Simulation summary

When SiH2Cl2 adsorbed on bare Ta(110) (coverage 0.81 per nm², reacted: split into SiH (on Ta), H (on Ta) and 2 × Cl (on Ta), 1 Si-H and 2 Si-Cl bonds opened) is calculated with rev-vdW-DF2 (remark: the same calculation in r2SCAN+rVV10 missed its lab check), the adsorption energy of the reacted state relative to the gas-phase molecule (negative if exothermic) is -5.66 eV.

When bis(tert-butylimido)bis(dimethylamido)molybdenum adsorbed on a full inhibitor layer of (dimethylamino)trimethylsilane (bound by SiMe3(NMe2) + H* → SiC3H9* + C2H7N; 2.7 per nm²) on amorphous Al2O3 with 7.2 OH per nm² (1.11 nm² cell, gas at 10 Pa) is calculated with transition-state theory on ωB97M-V//r²SCAN+rVV10 (remark: not checked against measurements; crowded by its periodic images; one patch of a glass that a learned potential made; the slab has a lower form; with estimated vibrations), the log10(θ) at adsorption-desorption equilibrium for the intact molecule, 250 °C, reactions ignored is -6.6.